Calculated properties

formula, symmetry, functional, lowest zone-center optical phonon frequency [cm-1], highest phonon frequency at Γ with the non-analytical term correction [cm-1]
vacancy-ordered double perovskite rubidium hexachlorotellurate, Fm-3m, r2SCAN+rVV10, 18, 302